Simulation summary

## GaIn2La3 [P-3m1]
r²SCAN results
ΔEf: -0.62 eV/atom

## Zn6HgTe7 [R3m]
PBEsol results
ΔEf: -0.35 eV/atom

## Ni5Co6Ir [Cmmm]
PBEsol+DMFT results
largest paramagnetic-state d-shell local moment at long times: 1.060 Bohr magnetons
maximum instantaneous local moment of a d shell: 1.697 Bohr magnetons
quasiparticle mass enhancement: 2.557

## GaAg3Sr4 [Pmm2]
r²SCAN results
mean density of states in a window of roughly ±0.2 eV centred on EF: 0.637 states/eV per atom
polycrystalline shear modulus in the Voigt-Reuss-Hill approximation: 13.19 GPa
VRH Young's modulus: 34.49 GPa
ν_VRH: 0.308
longitudinal wave velocity of the polycrystalline aggregate: 3.111 km s⁻¹
isotropic aggregate VS: 1.640 km s⁻¹